Calculated properties

| Compound | Symmetry | Case | Functional | Closest Nb···Nb contact [Å] | Shortest Nb–Al distance [Å] | Closest Al···Al contact [Å] |
|---|---|---|---|---|---|---|
| Al3Nb intermetallic | I4/mmm, No. 139 | randomly distributed Nb_Al substitutional defects, tetragonal D022, Al-site defect fraction 16%, equivalent to 12.0 in every 100 lattice sites | DFT-PBEsol | 2.55 | 2.65 | 2.67 |